Al₃Ta [I4/mmm, No. 139], added Ta atom, on the Al sublattice, displacing the host Al, D0_22 type
functional: r2SCAN + dilute-defect thermodynamics
remark: not checked against measurements; a host atom left its site as it relaxed; may not be converged with the cell's size
effective E_f of the defect in stoichiometric material at low T: 5.48 eV

NiSi [Pnma], added Si atom, having taken the site of one Ni, which it pushed off
functional: r2SCAN + dilute-defect thermodynamics
remark: not checked against measurements
effective E_f of the defect in stoichiometric material at low T: 3.05 eV

RuAl [Pm3̄m, No. 221], added Al atom, Ru-site kick-out, with the displaced Ru kept in the cell
functional: PBEsol + dilute-defect thermodynamics
remark: not checked against measurements; may not be converged with the cell's size; may depend on the cell's size
effective E_f of the defect in stoichiometric material at low T: 5.77 eV

HfSi [Pnma, No. 62], added Hf atom, Si-site kick-out, with the displaced Si kept in the cell
functional: RPBE + dilute-defect thermodynamics
remark: not checked against measurements
effective E_f of the defect in stoichiometric material at low T: 7.47 eV

TiSi [Pnma, No. 62], added Ti atom, Si-site kick-out, with the displaced Si kept in the cell
functional: r2SCAN + dilute-defect thermodynamics
remark: not checked against measurements; it's magnetic in only some functionals
effective E_f of the defect in stoichiometric material at low T: 6.00 eV

Ni₅Al₃ [Cmmm, No. 65], added Al atom, on the Ni sublattice, displacing the host Ni, axes chosen with a < b
functional: RPBE + dilute-defect thermodynamics
remark: not checked against measurements; may not be converged with the cell's size; may depend on the cell's size
effective E_f of the defect in stoichiometric material at low T: 3.70 eV